{"compound": "HfO₂ in the antipolar Pbca structure with a cation-site Ce doping level of 6.25%", "system": "+2% biaxial strain relative to the polar phase's (001) plane, lowest-energy orientation for this phase, one Hf₃₀Ce₂O₆₄ SQS cell", "method": "r2SCAN+rVV10", "Bader charge of Ce (average) [e]": 2.41, "Bader charge of Hf (average) [e]": 2.73, "Bader charge of O (average) [e]": -1.36}